{"formula": "tetragonal Ba4Zr3TiO12", "sg": "I4mm, #107", "xc": "DFT (r2SCAN)", "atomic volume [Å³/atom]": 14.3}
{"formula": "cubic K2PbNi(NO2)6(110)", "sg": "Fm-3, #202", "case": "O-terminated, with 2 O, 2 N, O and 2 O beneath", "xc": "r2SCAN+U", "calculated surface gap [eV]": 0.49}